First-principles data

Pd3C2 (Immm); DFT-r2SCAN; volume 12 Å3/atom